Crystal  Symmetry  Case  Method  Remark  Density of states within about 0.2 eV of the Fermi level [states/eV per atom]
SrCaRe2Bi4  P4mm  on the lattice of SrCaMn2Bi4  PBE  doubtful  0.837